Calculated properties

1. Ni₂Si₂Tb (space group No. 139), Cu_Si, on 1 of 10 sublattice sites: HSE06 (remark: doubtful: the cells may be in different spin or electronic states, so their differences needn't come from the stated change) mean density of states in a window of roughly ±0.4 eV centred on EF 0.247 states/eV per atom, spin polarisation near the Fermi level 7.33 %, total magnetization of the cell 37.09 μ_B, largest atomic spin magnetic moment 6.119 μ_B
2. BiI₂S₂Sb (space group No. 31): LDA harmonic mean of the directional hole effective masses 0.632 mₑ
3. Rh3Sn4, (100) film, about 12 Å thick, with Co for the outermost Rh: HISS (remark: doubtful) WF 4.07 eV
4. Ga₈Pt₆Si (space group No. 148): r2SCAN+SOC (remark: doubtful: it includes the strain energy of another functional's geometry) E_f -0.59 eV per atom
5. MgTa3Fe8 (space group Cm), neutral Fe vacancy (site 2 of 4), 36-atom cell, from the pure elements: PET-OMat-S (machine-learned potential) E_f 2.08 eV
6. Br₂ClTl₃ (space group No. 12), I_Cl, on 1 of 5 sublattice sites: PBEsol calculated max. energy gap near EF 1.873 eV, calculated HOMO-LUMO gap 1.873 eV
7. pyrochlore Hg₂O₇Sb₂, Vac_O⁰ (4-fold site), 44-atom supercell: r2SCAN0 calculated max. energy gap near EF 2.803 eV, calculated HOMO-LUMO gap 2.803 eV
8. Fe₄Rh₅Zn (110) (space group No. 123), slab thickness = 8.4 Å: r2SCAN+rVV10 γ_surf 2.47 J m⁻²
9. Ti3V2C5 (space group C2/m), neutral V vacancy, 30-atom cell: HSE06 mean density of states in a window of roughly ±0.4 eV centred on EF 0.221 states/eV per atom
10. Cr₅V₃ (110) (space group No. 123), slab thickness = 10.1 Å: PBEsol calculated band gap 0.00 eV
11. Sr3V2O8 (space group R-3m), Sn substituting for V, 12.5% Sn: sX-LDA total magnetization of the cell 1 μ_B
12. AsBaFMg, film with its surfaces parallel to the (100) planes, around 11 Å in thickness, indices relative to the ordered structure's axes, outermost As exchanged for Sb: HLE16 IP 4.19 eV